Simulation summary

| Compound | Symmetry | Case | Method | Calculated band gap [eV] | experiment |
|---|---|---|---|---|---|
| SrTiO3 (STO) | P21/m | (0 1 0) face, slab thickness = 5.8 Å | HSE | 4.91 | SrTiO3 (perovskite): band gap 3.2 eV (n-type anode, band-gap light photon energy) |
| (0 1 0)-oriented PtPd2Ge2 surface | Cmc21 | slab thickness = 20.4 Å | HSE | 0.00 | - |
| K4CdBi2 | R-3m | (11-20) surface, 12.2 Å film | HSE | 0.74 | - |
| AlInHf2 | P4/mmm | - | HSE | 0.00 | - |